{"compound": "Mg6Ga7O16(100) slab", "space_group": "I-43d", "method": "DFT-r2SCAN", "remark": "perhaps lowered by a distortion", "surface formation energy [J/m2]": 0.62}
{"compound": "V2Mo2O11(0001) slab", "space_group": "R-3m", "method": "r²SCAN+U", "remark": "perhaps lowered by a distortion", "surface formation energy [J/m2]": 0.18}
{"compound": "LaNiB3O7(221) slab", "space_group": "Cmme", "method": "r²SCAN+U+rVV10", "surface formation energy [J/m2]": 1.26}
{"compound": "La5Al2", "space_group": "Ibam", "system": "(101) surface", "method": "DFT-r2SCAN", "surface formation energy [J/m2]": 0.84}
{"compound": "BiPd2Te3(100) slab", "space_group": "P21", "method": "DFT-r2SCAN", "surface formation energy [J/m2]": 0.41}
{"compound": "ThCr2Si2-type LaCo2Si2(103) slab", "method": "DFT-r2SCAN", "surface formation energy [J/m2]": 1.40}
{"compound": "PtBiSb(100) slab", "space_group": "P213", "method": "DFT-r2SCAN", "surface formation energy [J/m2]": 0.69}
{"compound": "wurtzite indium(III) nitride(10-10) slab", "method": "r²SCAN+rVV10", "surface formation energy [J/m2]": 1.64}
{"compound": "SrMg24Zn3Ni4O32(001) slab", "space_group": "I4/mmm", "method": "r²SCAN+U", "surface formation energy [J/m2]": 0.78}
{"compound": "orthorhombic potassium sulfocyanate(112) slab", "method": "r²SCAN+rVV10", "surface formation energy [J/m2]": 0.24}
{"compound": "Cu11In9(101) slab", "space_group": "P2/m", "method": "DFT-r2SCAN", "surface formation energy [J/m2]": 1.02}
{"compound": "Ba3SrTa2O9", "space_group": "P63/mmc", "system": "(10-13) surface", "method": "DFT-r2SCAN", "remark": "may be polar", "surface formation energy [J/m2]": 1.02}
{"compound": "ErIrSi(101) slab", "space_group": "Pnma", "method": "DFT-r2SCAN", "surface formation energy [J/m2]": 1.45}
{"compound": "Sc3Se2S2(001) slab", "space_group": "C2/m", "method": "r²SCAN+rVV10", "surface formation energy [J/m2]": 0.63}
{"compound": "Chevrel-phase AgMo6Se8(21-31) slab", "method": "DFT-r2SCAN", "remark": "perhaps lowered by a distortion", "surface formation energy [J/m2]": 0.42}
{"compound": "PrAgGe", "space_group": "P63mc", "system": "(11-24) surface", "method": "DFT-r2SCAN", "surface formation energy [J/m2]": 1.13}